r²SCAN run on orthorhombic Ca3LaGe2 [Pmc21, orthorhombic] finished: net magnetization = 0.16 Bohr magnetons per atom
r²SCAN run on tetragonal LaRhPdP2 [P4/nmm, tetragonal] finished: L* value = 68, a* (CIELAB colour) = 8, CIELAB b* = 2, chroma C* = 8
r²SCAN run on Ti2Co3 [I4/mmm] finished: magnetic polarization J = 0.57 T, spin polarization at EF = 9 %
r2SCAN shifted to the HSE06 gap run on monoclinic Eu2GeS4 [P21, monoclinic] finished: RI (long-wavelength limit) = 2.37, high-frequency dielectric constant = 5.60, index of refraction n for 589 nm light = 2.81, birefringence in the long-wavelength limit = 0.136, birefringence (λ = 589 nm) = 0.341, photon energy at which the direct absorption coefficient reaches 1 μm⁻¹ = 2.06 eV
r2SCAN+rVV10 run on orthorhombic C14H12InN5O8 [Aea2, orthorhombic] finished: ΔHf = -0.42 eV per atom
r²SCAN run on NaTl3Be2F8 [P-3m1] finished: ΔHf = -2.80 eV per atom
r²SCAN run on hexagonal V4ZnC2As [P-6m2, hexagonal] finished: stiffness coefficient c11 = 341 GPa, stiffness coefficient c12 = 86.5 GPa, stiffness coefficient c13 = 123 GPa, stiffness coefficient c33 = 291 GPa, stiffness coefficient c44 = 134 GPa
r2SCAN+U run on CsPu2Cl11 [Ibam] finished: net magnetization = 0.00 Bohr magnetons per atom
r²SCAN run on orthorhombic Co2CuGe2 [Pmma, orthorhombic] finished: volume scaling exponent of the magnetic moment = 3.50, bulk modulus = 173 GPa
r²SCAN run on CrRh4AuGa2 [P4/mmm] (remark: metallic, and in good metals electrons carry most of the heat) finished: ratio of bulk to shear moduli (K/G) = 2.70, speed of sound (longitudinal) = 5.12 km/s, shear wave velocity = 2.55 km/s, vm = 2.86 km/s, ΘD = 352 K, minimum phonon thermal conductivity = 0.97 W m-1 K-1
r2SCAN+rVV10 run on monoclinic Ca3GdSb3 [Cc, monoclinic] finished: ΔHf = -1.28 eV per atom
r²SCAN run on orthorhombic LaMg2Ag [Cmcm, orthorhombic] finished: L* value = 86, a* (CIELAB colour) = 0.00, CIELAB b* = 1, chroma C* = 1
r2SCAN+U run on monoclinic Ag3NiF7 [C2/m, monoclinic] finished: net magnetization = 0.00 Bohr magnetons per atom
r²SCAN run on orthorhombic Mo2N [Pbcn, orthorhombic] finished: absolute value of eQV_zz/h at the nitrogen nucleus = 0.348 MHz, highest pure quadrupole resonance frequency of nitrogen = 0.340 MHz
r2SCAN+U run on triclinic TlSn2VF8 [P-1, triclinic] finished: electron density-of-states effective mass = 6.9 m₀, effective density of states for electrons at T = 300 K = 4.5e+20 per cm³, separation between the lowest conduction band and the next one of the same spin = 0.56 eV, spin splitting between the conduction band edges = 0.73 eV, effective hole mass = 5.6 m₀, DOS effective mass m*_DOS (holes) = 3.9 m₀
r²SCAN run on Ti4AgC3 [P63/mmc] finished: net magnetization = 0.03 Bohr magnetons per atom